Computed values

When tetragonal TiSr2O3F2(100) surface (P4/nmm, no. 129) (thickness t = 9.4 Å) is calculated with BEEF-vdW, the ionisation energy is 5.57 eV.
When a sheet of WMoS3Se (Cm) (2 layers) is calculated with EV93 (remark: doubtful), the ionisation energy is 5.33 eV.
We ran LDA+U on a (100)-oriented surface of tetragonal ZrTiO4 (zirconium titanium oxide) (P-42_1m, no. 113) (thickness t = 9.4 Å) and found that its ionisation energy is 7.56 eV.
When a (100)-oriented surface of orthorhombic ScIn3AlN5 (scandium indium aluminum nitride) (Imm2, no. 44) (thickness t = 5.1 Å) is calculated with hybrid DFT (HSE06) (remark: doubtful: the cell's symmetry or starting geometry may have kept it from a lower structure), the ionisation energy is 4.65 eV.